Calculated properties

Calculations on Al-site Li (LiAl) in ordered AlSb0.5As0.5 (P-4m2) (an ordered alloy) with DD-RSH-CAM yield a zero phonon line (hole capture at charge -2) of 0.77 eV, a relaxation energy (hole capture at charge -2) of 0.19 eV, a mean phonon energy (hole capture at charge -2) of 37 meV, a lower bound on the Huang Rhys factor (hole capture at charge -2) of 5.1, a classical barrier to nonradiative capture (hole capture at charge -2) of 0.45 eV and an emission peak if radiative (hole capture at charge -2) of 0.59 eV.
Calculations on the Fe interstitial (Fe_i) in silicon carbodiimide nitride (Aea2) with hybrid DFT (HSE06) (remark: a lower state may be missing; this method missed its lab check on levels) yield a zero phonon line (hole capture at charge 0) of 3.34 eV, a relaxation energy (hole capture at charge 0) of 2.09 eV, a mean phonon energy (hole capture at charge 0) of 64 meV, a classical barrier to nonradiative capture (hole capture at charge 0) of 0.19 eV, an emission peak if radiative (hole capture at charge 0) of 1.25 eV and an emission width at 300 K (hole capture at charge 0) of 0.94 eV.
With r2SCAN with HSE06 band edges, we obtain for Hf-site Pt (PtHf) in ordered Hf0.5Zr0.5O2 (P-1) (an ordered alloy) a zero phonon line (electron capture at charge -1) of 2.84 eV, a relaxation energy (electron capture at charge -1) of 2.40 eV, a mean phonon energy (electron capture at charge -1) of 29 meV and a classical barrier to nonradiative capture (electron capture at charge -1) of 0.02 eV.
With DD-RSH-CAM, we obtain for Mg-site Sr (SrMg) in magnesium aluminate spinel (remark: a charge may not be stable) a zero phonon line (electron capture at charge +1) of 7.46 eV, a relaxation energy (electron capture at charge +1) of 1.59 eV, a mean phonon energy (electron capture at charge +1) of 84 meV, a lower bound on the Huang Rhys factor (electron capture at charge +1) of 19.0, a classical barrier to nonradiative capture (electron capture at charge +1) of 5.40 eV and an emission peak if radiative (electron capture at charge +1) of 5.86 eV.
Calculations on the Ni interstitial (Ni_i) in 1T-hafnium disulfide with r2SCAN+rVV10 with HSE06 band edges (remark: a lower state may be missing) yield a zero phonon line (hole capture at charge +1) of 1.07 eV and a relaxation energy (hole capture at charge +1) of 1.12 eV.
With hybrid DFT (HSE06), we obtain for Ga-site Cu (CuGa) in luzonite Ga0.75Al0.25As (P-43m) (an ordered alloy) (remark: may be too deep; this method missed its lab check on levels) a zero phonon line (electron capture at charge -1) of 0.95 eV, a relaxation energy (electron capture at charge -1) of 0.17 eV, a mean phonon energy (electron capture at charge -1) of 24 meV, a lower bound on the Huang Rhys factor (electron capture at charge -1) of 6.9, a classical barrier to nonradiative capture (electron capture at charge -1) of 0.93 eV and an emission peak if radiative (electron capture at charge -1) of 0.79 eV.
With DD-RSH-CAM, we obtain for Rh on Al's site in CuAu-ordered GaAlAs2 (P-4m2) (an ordered alloy) a zero phonon line (electron capture at charge 0) of 1.23 eV, a relaxation energy (electron capture at charge 0) of 0.17 eV, a mean phonon energy (electron capture at charge 0) of 30 meV, a lower bound on the Huang Rhys factor (electron capture at charge 0) of 5.8, a classical barrier to nonradiative capture (electron capture at charge 0) of 1.61 eV and an emission peak if radiative (electron capture at charge 0) of 1.06 eV.
With r2SCAN with HSE06 band edges, we obtain for Sb-site F (FSb) in ordered AlSb0.125As0.875 (F-43m) (an ordered alloy) a zero phonon line (electron capture at charge +2) of 0.92 eV, a relaxation energy (electron capture at charge +2) of 0.37 eV, a mean phonon energy (electron capture at charge +2) of 18 meV, a lower bound on the Huang Rhys factor (electron capture at charge +2) of 20.6, a classical barrier to nonradiative capture (electron capture at charge +2) of 0.21 eV and an emission width at 300 K (electron capture at charge +2) of 0.33 eV.
Calculations on Mg-site Co (CoMg) in ordered Mg0.75Cd0.25Te (P-43m) (an ordered alloy) with hybrid DFT (HSE06) (remark: this method missed its lab check on levels) yield a zero phonon line (hole capture at charge -1) of 2.28 eV, a relaxation energy (hole capture at charge -1) of 0.20 eV, a mean phonon energy (hole capture at charge -1) of 24 meV, a lower bound on the Huang Rhys factor (hole capture at charge -1) of 8.6, a classical barrier to nonradiative capture (hole capture at charge -1) of 5.31 eV and an emission peak if radiative (hole capture at charge -1) of 2.08 eV.
With r2SCAN with HSE06 band edges + a polaron self-interaction correction, we obtain for Al-site B (BAl) in aluminum nitride a zero phonon line (electron capture at charge +1) of 4.74 eV, a relaxation energy (electron capture at charge +1) of 1.35 eV, a mean phonon energy (electron capture at charge +1) of 59 meV, a lower bound on the Huang Rhys factor (electron capture at charge +1) of 22.7, a classical barrier to nonradiative capture (electron capture at charge +1) of 2.14 eV and an emission width at 300 K (electron capture at charge +1) of 0.74 eV.
Calculations on Y-site Sr (SrY) in Al3N4Y (Cm) (an ordered alloy) with hybrid DFT (HSE06) (remark: not checked against measurements) yield a zero phonon line (electron capture at charge 0) of 2.67 eV, a relaxation energy (electron capture at charge 0) of 0.86 eV, a mean phonon energy (electron capture at charge 0) of 66 meV, a lower bound on the Huang Rhys factor (electron capture at charge 0) of 12.9, a classical barrier to nonradiative capture (electron capture at charge 0) of 0.96 eV and an emission peak if radiative (electron capture at charge 0) of 1.82 eV.
Calculations on B-site Fe (FeB) in Al7BN8 (Cm) (an ordered alloy) with DD-RSH-CAM (remark: this method missed its lab check on levels) yield a zero phonon line (hole capture at charge -1) of 3.59 eV, a relaxation energy (hole capture at charge -1) of 0.88 eV, a mean phonon energy (hole capture at charge -1) of 83 meV, a lower bound on the Huang Rhys factor (hole capture at charge -1) of 10.5, a classical barrier to nonradiative capture (hole capture at charge -1) of 2.10 eV and an emission peak if radiative (hole capture at charge -1) of 2.71 eV.
With hybrid DFT (HSE06), we obtain for Ga-site Sr (SrGa) in ordered Ga0.25Al0.75P (P-43m) (an ordered alloy) (remark: not checked against measurements) a zero phonon line (electron capture at charge 0) of 1.65 eV, a relaxation energy (electron capture at charge 0) of 0.23 eV, a mean phonon energy (electron capture at charge 0) of 35 meV, a classical barrier to nonradiative capture (electron capture at charge 0) of 2.17 eV, an emission peak if radiative (electron capture at charge 0) of 1.42 eV and an emission width at 300 K (electron capture at charge 0) of 0.28 eV.
With hybrid DFT (HSE06), we obtain for interstitial Fe in MgZn3Se4 (P-43m) (an ordered alloy) (remark: a lower state may be missing; this method missed its lab check on levels) a zero phonon line (electron capture at charge +2) of 1.34 eV, a relaxation energy (electron capture at charge +2) of 0.36 eV, an emission peak if radiative (electron capture at charge +2) of 0.98 eV and an emission width at 300 K (electron capture at charge +2) of 0.33 eV.
Calculations on Cd-site Pt (PtCd) in wurtzite cadmium selenide (P6_3mc) with hybrid DFT (HSE06) yield a zero phonon line (electron capture at charge +1) of 1.04 eV, a relaxation energy (electron capture at charge +1) of 0.30 eV, a mean phonon energy (electron capture at charge +1) of 17 meV, a lower bound on the Huang Rhys factor (electron capture at charge +1) of 17.4, a classical barrier to nonradiative capture (electron capture at charge +1) of 0.47 eV and an emission peak if radiative (electron capture at charge +1) of 0.74 eV.
Calculations on As on Zn's site in MgZnSe2 (P-4m2) (an ordered alloy) with r2SCAN+rVV10 with HSE06 band edges yield a zero phonon line (hole capture at charge 0) of 1.84 eV, a relaxation energy (hole capture at charge 0) of 0.90 eV, a mean phonon energy (hole capture at charge 0) of 16 meV, a lower bound on the Huang Rhys factor (hole capture at charge 0) of 55.6, a classical barrier to nonradiative capture (hole capture at charge 0) of 0.25 eV and an emission width at 300 K (hole capture at charge 0) of 0.52 eV.
With r2SCAN with HSE06 band edges, we obtain for Ti-site Au (AuTi) in rhombohedral BTO (remark: a charge may not be stable) a zero phonon line (electron capture at charge 0) of 2.08 eV, a relaxation energy (electron capture at charge 0) of 1.13 eV, a mean phonon energy (electron capture at charge 0) of 70 meV, a lower bound on the Huang Rhys factor (electron capture at charge 0) of 16.3, a classical barrier to nonradiative capture (electron capture at charge 0) of 0.20 eV and an emission width at 300 K (electron capture at charge 0) of 0.71 eV.
With hybrid DFT (HSE06), we obtain for In-site Mo (MoIn) in ordered In0.25Al0.75P (P-43m) (an ordered alloy) a zero phonon line (hole capture at charge 0) of 1.36 eV, a relaxation energy (hole capture at charge 0) of 0.23 eV, a mean phonon energy (hole capture at charge 0) of 41 meV, a lower bound on the Huang Rhys factor (hole capture at charge 0) of 5.7, a classical barrier to nonradiative capture (hole capture at charge 0) of 1.36 eV and an emission peak if radiative (hole capture at charge 0) of 1.12 eV.
Calculations on Re on Al's site in ScAl7N8 (Cm) (an ordered alloy, on the 2a site with 4 N neighbours at a mean 1.91 Å) with r2SCAN with HSE06 band edges yield a zero phonon line (electron capture at charge +2) of 2.92 eV, a relaxation energy (electron capture at charge +2) of 0.60 eV, a mean phonon energy (electron capture at charge +2) of 81 meV, a lower bound on the Huang Rhys factor (electron capture at charge +2) of 7.4, a classical barrier to nonradiative capture (electron capture at charge +2) of 2.23 eV and an emission width at 300 K (electron capture at charge +2) of 0.54 eV.
Calculations on Ir on Cd's site in wurtzite CdS (P63mc) with hybrid DFT (HSE06) yield a zero phonon line (electron capture at charge +1) of 1.25 eV, a relaxation energy (electron capture at charge +1) of 0.44 eV, a mean phonon energy (electron capture at charge +1) of 32 meV, a lower bound on the Huang Rhys factor (electron capture at charge +1) of 13.8, a classical barrier to nonradiative capture (electron capture at charge +1) of 0.38 eV and an emission peak if radiative (electron capture at charge +1) of 0.81 eV.
With hybrid DFT (HSE06), we obtain for Dy-site Ce (CeDy) in dysprosia (Ia-3) (on the 8a site with 6 O neighbours at a mean 2.28 Å) (remark: not checked against measurements) a zero phonon line (hole capture at charge 0) of 3.19 eV, a relaxation energy (hole capture at charge 0) of 1.20 eV, a mean phonon energy (hole capture at charge 0) of 65 meV, a lower bound on the Huang Rhys factor (hole capture at charge 0) of 18.4, a classical barrier to nonradiative capture (hole capture at charge 0) of 0.83 eV and an emission peak if radiative (hole capture at charge 0) of 1.99 eV.
With r2SCAN with HSE06 band edges, we obtain for Si-site Cd (CdSi) in zircon-type ZrSiO4 a zero phonon line (electron capture at charge -1) of 4.28 eV, a relaxation energy (electron capture at charge -1) of 0.63 eV, a mean phonon energy (electron capture at charge -1) of 76 meV, a lower bound on the Huang Rhys factor (electron capture at charge -1) of 8.3, a classical barrier to nonradiative capture (electron capture at charge -1) of 5.34 eV and an emission width at 300 K (electron capture at charge -1) of 0.54 eV.
Calculations on Zr on Zn's site in Zn4SeS3 (P-43m) (an ordered alloy) with DD-RSH-CAM yield a zero phonon line (hole capture at charge +1) of 1.93 eV, a relaxation energy (hole capture at charge +1) of 0.41 eV, a mean phonon energy (hole capture at charge +1) of 35 meV, a lower bound on the Huang Rhys factor (hole capture at charge +1) of 11.6, a classical barrier to nonradiative capture (hole capture at charge +1) of 1.42 eV and an emission peak if radiative (hole capture at charge +1) of 1.53 eV.
With hybrid DFT (HSE06), we obtain for the Ag interstitial (Ag_i) in rhombohedral perovskite LAO (remark: a lower state may be missing; this method missed its lab check on levels) a zero phonon line (electron capture at charge +2) of 3.90 eV, a relaxation energy (electron capture at charge +2) of 1.17 eV, a mean phonon energy (electron capture at charge +2) of 80 meV, a lower bound on the Huang Rhys factor (electron capture at charge +2) of 14.6, a classical barrier to nonradiative capture (electron capture at charge +2) of 1.60 eV and an emission peak if radiative (electron capture at charge +2) of 2.73 eV.
With hybrid DFT (HSE06), we obtain for Ru on Al's site in Ga3AlP4 (P-43m) (an ordered alloy) a zero phonon line (electron capture at charge +1) of 1.25 eV, a relaxation energy (electron capture at charge +1) of 0.22 eV, a mean phonon energy (electron capture at charge +1) of 31 meV, a lower bound on the Huang Rhys factor (electron capture at charge +1) of 7.0, a classical barrier to nonradiative capture (electron capture at charge +1) of 1.20 eV and an emission peak if radiative (electron capture at charge +1) of 1.03 eV.
Calculations on Pt on In's site in InAlP2 (P-4m2) with hybrid DFT (HSE06) yield a zero phonon line (electron capture at charge 0) of 1.21 eV, a relaxation energy (electron capture at charge 0) of 0.19 eV, a mean phonon energy (electron capture at charge 0) of 37 meV, a lower bound on the Huang Rhys factor (electron capture at charge 0) of 5.3, a classical barrier to nonradiative capture (electron capture at charge 0) of 1.35 eV and an emission peak if radiative (electron capture at charge 0) of 1.02 eV.
Calculations on Nb on Zn's site in ZnTe (F-43m) with r2SCAN+rVV10 with HSE06 band edges yield a zero phonon line (hole capture at charge 0) of 1.46 eV, a relaxation energy (hole capture at charge 0) of 0.28 eV, a mean phonon energy (hole capture at charge 0) of 15 meV, a lower bound on the Huang Rhys factor (hole capture at charge 0) of 19.1, a classical barrier to nonradiative capture (hole capture at charge 0) of 1.21 eV and an emission width at 300 K (hole capture at charge 0) of 0.29 eV.
With DD-RSH-CAM, we obtain for P on Zn's site in zinc-blende ZnS (F-43m) a zero phonon line (hole capture at charge 0) of 2.37 eV, a relaxation energy (hole capture at charge 0) of 1.08 eV, a mean phonon energy (hole capture at charge 0) of 18 meV, a lower bound on the Huang Rhys factor (hole capture at charge 0) of 59.2, a classical barrier to nonradiative capture (hole capture at charge 0) of 0.39 eV and an emission peak if radiative (hole capture at charge 0) of 1.29 eV.
Calculations on Al-site Ti (TiAl) in ordered Ga0.875Al0.125As (F-43m) (an ordered alloy) with DD-RSH-CAM (remark: this method missed its lab check on levels) yield a zero phonon line (hole capture at charge -1) of 1.23 eV, a relaxation energy (hole capture at charge -1) of 0.10 eV, an emission peak if radiative (hole capture at charge -1) of 1.12 eV and an emission width at 300 K (hole capture at charge -1) of 0.17 eV.
With DD-RSH-CAM, we obtain for a substitutional Er impurity at the Pb site in Pb₂ZrTiO₆ (R3m, no. 160) (lattice site of multiplicity 3 and Wyckoff letter a, bonded to 9 O, bond lengths averaging 2.77 Å) (remark: this method missed its lab check on levels) a zero phonon line (hole capture at charge 0) of 3.18 eV, a relaxation energy (hole capture at charge 0) of 1.08 eV, a mean phonon energy (hole capture at charge 0) of 79 meV, a classical barrier to nonradiative capture (hole capture at charge 0) of 1.01 eV, an emission peak if radiative (hole capture at charge 0) of 2.09 eV and an emission width at 300 K (hole capture at charge 0) of 0.72 eV.